r²SCAN run on monoclinic hafnium oxide, C_O-La_Hf associate, at the O site with 3 Hf neighbors (average distance 2.08 Å), spin moment 0 μB in the +3 charge state and 1 μB in the +2 charge state (remark: it has rearranged away from the named sites) finished: generalized coordinate change ΔQ, charge states +3/+2 = 2.63 amu^½ Å, largest atom displacement on changing charge state, +3/+2 = 0.18 Å
r²SCAN run on 4H-silicon carbide, Al_Si-Va_C associate, on the hexagonal site of Si and the quasi-cubic site of C, magnetic moment 0 μB at charge -1 and 1 μB at charge -2, metastable configuration at charge -1 (remark: the spin is unsure) finished: generalized coordinate change ΔQ, charge states -1/-2 = 1.82 amu^½ Å, largest atom displacement on changing charge state, -1/-2 = 0.21 Å